ScGa2N3 (space group Imm2) was studied in AM05, where its relative permittivity ε_r (electronic contribution, averaged over directions) equals 6.345 and its static refractive index n(0) averaged over directions equals 2.519.